DFT (PBEsol) run on WRhO4 (Cmmm) finished: formation energy = -1.56 eV/atom
PBEsol+SOC run on SrVZnF6 (P312) finished: net magnetic moment = 0.33 μB/atom